Calculated properties

Calculations on NbVCo (Imma) with DFT (r2SCAN) yield a niobium 4d density of states at the Fermi energy per eV per niobium atom of 1.00, a vanadium 3d density of states at the Fermi energy per eV per vanadium atom of 0.94 and a cobalt 3d density of states at the Fermi energy per eV per cobalt atom of 0.71.
Calculations on Ba6In2N (Fm-3m) with DFT (r2SCAN) yield a real part of the dielectric function at 633 nm of 0.47 and an ε″(633 nm) of 9.6.